PET-OMAD, anharmonic (SCPH), on a structure that the potential relaxed and DFT didn't predicts that CuAu2AsO4 (P1) (temperature: 300) has an anharmonicity measure σ^A at 300 K without zero-point motion (SCPH, machine-learned potential) of 0.29.